{"compound": "NaMg3AlMo5O20", "space_group": "P-1", "method": "r2SCAN meta-GGA", "elastic constant C11 [GPa]": 163, "elastic constant C12 [GPa]": 41.3, "elastic constant C13 [GPa]": 30.3, "elastic constant C22 [GPa]": 143, "elastic constant C23 [GPa]": 36.4, "elastic constant C33 [GPa]": 113}
{"compound": "TaRh3Al2", "space_group": "P4/mmm", "method": "r2SCAN meta-GGA", "elastic constant C11 [GPa]": 416, "elastic constant C12 [GPa]": 125, "elastic constant C13 [GPa]": 156, "elastic constant C33 [GPa]": 382, "elastic constant C44 [GPa]": 134, "elastic constant C66 [GPa]": 99.6}